hcp Ru (21-31) twin grain boundary with P solute atoms, number of solute atoms per unit GB area = 1.07 nm⁻² by RPBE (remark: the same calculation in r2SCAN missed its lab check) → segregation energy from its most stable site in bulk Ru (negative if bound) (most stable site) -1.95 eV